Calculated properties

Fr₂KAm₂Si₄O₁₄ [#65] / DFT (r2SCAN) / electron occupation of the 3p subshell per potassium atom 6.0 / potassium 3p band centre (filled states only, Fermi level at zero) -12.35 eV / electron occupation of the 6d subshell per americium atom 1.4 / americium 6d band centre (filled states only, Fermi level at zero) -4.08 eV / electron occupation of the 5f subshell per americium atom 5.8 / americium 5f band centre (filled states only, Fermi level at zero) -1.88 eV
AlSiO₃(OH) phase Egg / DFT (r2SCAN) / electron occupation of the 3p subshell per aluminum atom 0.7 / DOS-weighted average of E − E_VBM over occupied Al 3p states -4.33 eV / electron occupation of the 1s subshell per hydrogen atom 0.4 / DOS-weighted average of E − E_VBM over occupied H 1s states -6.28 eV / electron occupation of the 3p subshell per silicon atom 0.9 / DOS-weighted average of E − E_VBM over occupied Si 3p states -5.12 eV
Y2InAlC [P4/mmm] / DFT (r2SCAN) / electron occupation of the 4d subshell per yttrium atom 2.0 / yttrium 4d band centre (filled states only, Fermi level at zero) -2.50 eV / electron occupation of the 5s subshell per indium atom 1.1 / indium 5s band centre (filled states only, Fermi level at zero) -5.81 eV / electron occupation of the 5p subshell per indium atom 2.4 / indium 5p band centre (filled states only, Fermi level at zero) -1.79 eV
Ag₄(SO₄)Te [#198] / DFT (r2SCAN) / electron occupation of the 4d subshell per silver atom 9.9 / DOS-weighted average of E − E_VBM over occupied Ag 4d states -2.85 eV / electron occupation of the 5s subshell per tellurium atom 1.8 / DOS-weighted average of E − E_VBM over occupied Te 5s states -10.87 eV / electron occupation of the 5p subshell per tellurium atom 4.6 / DOS-weighted average of E − E_VBM over occupied Te 5p states -2.16 eV
Cs₃ThU₃Se₈ [#166] / r²SCAN+rVV10 / electron occupation of the 5p subshell per cesium atom 6.0 / cesium 5p band centre (filled states only, Fermi level at zero) -10.15 eV / electron occupation of the 6d subshell per thorium atom 2.3 / electron occupation of the 5f subshell per thorium atom 0.6 / thorium 5f band centre (filled states only, Fermi level at zero) -2.91 eV / electron occupation of the 6d subshell per uranium atom 2.0
Rb₂PuI₆ [#2] / r²SCAN+rVV10 / electron occupation of the 4p subshell per rubidium atom 6.0 / DOS-weighted average of E − E_VBM over occupied Rb 4p states -10.16 eV / electron occupation of the 6d subshell per plutonium atom 2.5 / electron occupation of the 5f subshell per plutonium atom 5.1 / DOS-weighted average of E − E_VBM over occupied Pu 5f states -1.24 eV / electron occupation of the 5p subshell per iodine atom 5.3
CaLuCuSe3 [Cmcm] / DFT (r2SCAN) / electron occupation of the 5d subshell per lutetium atom 2.0 / electron occupation of the 4f subshell per lutetium atom 14 / DOS-weighted average of E − E_VBM over occupied Lu 4f states -5.01 eV / electron occupation of the 3d subshell per copper atom 9.8 / DOS-weighted average of E − E_VBM over occupied Cu 3d states -2.09 eV / electron occupation of the 4p subshell per selenium atom 4.9
C14H16MgN2O12 [P-1] / r²SCAN+rVV10 / electron occupation of the 2p subshell per nitrogen atom 1.9 / DOS-weighted average of E − E_VBM over occupied N 2p states -7.76 eV / electron occupation of the 1s subshell per hydrogen atom 0.5 / DOS-weighted average of E − E_VBM over occupied H 1s states -5.76 eV / electron occupation of the 2p subshell per carbon atom 2.7 / DOS-weighted average of E − E_VBM over occupied C 2p states -4.33 eV
NaPbMoF₆ [#163] / r²SCAN+U / electron occupation of the 2p subshell per fluorine atom 5.6 / DOS-weighted average of E − E_VBM over occupied F 2p states -4.34 eV
Sr₄Mg₃Ir₂ [#12] / DFT (r2SCAN) / electron occupation of the 5d subshell per iridium atom 8.9 / iridium 5d band centre (filled states only, Fermi level at zero) -1.82 eV
FePd₅S [#123] / DFT (r2SCAN) / electron occupation of the 3d subshell per iron atom 6.3 / iron 3d band centre (filled states only, Fermi level at zero) -4.26 eV / electron occupation of the 4d subshell per palladium atom 9.3 / palladium 4d band centre (filled states only, Fermi level at zero) -3.17 eV / electron occupation of the 3p subshell per sulfur atom 4.4 / sulfur 3p band centre (filled states only, Fermi level at zero) -6.04 eV
Ba₂AgSe₃ [#63] / r²SCAN+rVV10 / electron occupation of the 4d subshell per silver atom 9.8 / silver 4d band centre (filled states only, Fermi level at zero) -3.90 eV / electron occupation of the 5p subshell per barium atom 6.0 / barium 5p band centre (filled states only, Fermi level at zero) -12.26 eV / electron occupation of the 4p subshell per selenium atom 5.1 / selenium 4p band centre (filled states only, Fermi level at zero) -1.46 eV